Calculated properties

| Formula | Space group | System | Method | Electron affinity χ [eV] |
|---|---|---|---|---|
| Cd$_2$AsCl | P3m1 | (11$\bar{2}$0) slab, 4.5 Å film | r2SCAN | 3.6 |